Calculated properties

1. TiSnS4 in I-4, In substituting for Ti, 1 in 5: MACE-MPA-0 (machine-learned potential) substitution energy 2.5 eV
2. rhombohedral C<sub>3</sub>N<sub>4</sub>OZr<sub>8</sub> in R-3m, No. 166, Ge substitutional on C (Ge<sub>C</sub>), substitution level 1/6: r2SCAN+D3(BJ)-ATM (remark: doubtful: it includes the strain energy of another functional's geometry) substitution energy 3.9 eV